BaCaIrZn6 (space group P3m1)
functional: LDA+SOC
remark: doubtful: the cell and its end members may not have kept one structure
enthalpy of mixing ΔH_mix from the P-3m1 end members Ca2IrZn6 and Ba2IrZn6: 37.02 meV atom⁻¹